First-principles data

Formula & Case & Functional & Remark & Result \\
\hline
clean Ta(110) & C atom (in C5H12AlO; bonded to 3 H and Al) of reacted AlMe2(OiPr) (split into C5H12AlO (on Ta) and H (on Ta)), adsorbate coverage of 0.81 per nm² & r2SCAN+rVV10 & other products may be lower & bond length C-H 1.09 Å; bond length C-Al 1.96 Å; height above the adsorbate-free surface's top heavy atom 4.1 Å \\
amorphous indium zinc oxide with an atomic In:Zn ratio of 1:3 & In atom (bonded to 6 O; 3.70 Å from the defect) at an O vacancy holding one H (charge -1; as H on metal; the missing O was bonded to 3 In and 1 Zn; nearest metals Zn at 1.8 Å, In at 1.9 Å, Zn at 2.0 Å, In at 2.8 Å and In at 3.7 Å) & LAK on r2SCAN geometries & such values missed their lab check, which had only other elements; a learned potential made the glass; it may ionize in a larger cell; metals trap two of the electrons, and in HSE06 such forms are almost never as stable as charge +1; includes a lasting rearrangement of the glass & quadrupole coupling C_Q of ¹¹⁵In 138 MHz \\
Si (Fd-3m) with O on 1.56% of the Si sites (7.7×10²⁰ cm⁻³) & periodic array of neutral dopants, at the undoped r2SCAN lattice, site symmetry mm2, no spin-orbit coupling & HSE06 on r2SCAN geometries & not checked against measurements & dopant scattering potential for electrons (rms matrix element times cell volume, between states 0.58 Å⁻¹ apart and 0.04 eV from the band edge) 28 eV Å³ \\
clean (2 × 1) Si(001) surface & band of the rock of GeH3 bonded to Ge (2 modes per cell) at the reacting site after the step GeH4(g) → GeH3* + H* (at neighbouring atoms of two dimers in one row (bare Si and bare Ge)), computational cell 2.4 nm² in area & rev-vdW-DF2 & not checked against measurements; the product may have lower forms & infrared intensity (per cell, field normal to the surface) 0.6 km/mol \\
fluorinated monoclinic HfO2(-111), with 18.3 F per nm² & W atom (bonded to 6 F) of intact adsorbed WF6, coverage 0.76 per nm² & r2SCAN on r2SCAN+rVV10 geometries & the surface is metastable, as it has a lower form; a bond of the surface opens; less sure, as electrons probably drifted into a level that the hole pulls down & Bader charge of W (with the core hole, counting its charge) 3.31 e; adsorbate's gain of Bader electrons with the core hole (which overstates the charge transfer) 0.17 \\
wurtzite AlN & point defect Ir$_\text{Al}$, overall spin moment 2 μB when the defect charge is -2, 1 μB when it is -3, metastable arrangement when it is -3 & DD-r2SCAN & - & mass-weighted displacement ΔQ between the charge states (-2/-3) 3.78 amu^½ Å; largest displacement of an atom between the charge states (-2/-3) 0.24 Å \\
non-crystalline InGaZnO$_{4}$ formed by cooling at 3 kelvin per picosecond & Ga atom (bonded to 4 O; 2.27 Å from the defect) at interstitial H (charge -1; as a hydroxyl; nearest metals Ga at 2.3 Å, Zn at 2.4 Å, Zn at 2.5 Å, Zn at 2.6 Å and In at 2.6 Å) & HSE06 on r2SCAN geometries & such values missed their lab check; a learned potential made the glass; it may ionize in a larger cell; metals trap two of the electrons, and in HSE06 such forms are almost never as stable as charge +1 & quadrupole coupling C_Q of ⁷¹Ga 15.9 MHz \\
N on O's site in a stack of amorphous Al2O3 between Ru(0001) electrodes & 5.6 Å from the electrode's outer plane at interface 1, in the amorphous Al2O3, at a site bonded to 3 Al, 10.5×10¹³ per cm² & DFT (r2SCAN) & one site in one model & charge state at the electrode's Fermi level -1 e; number of Bader electrons that the electrode gains from the defect -0.33; Bader charge of the N atom -2.46 e; length of the N atom's shortest bond, to Al 1.890 Å \\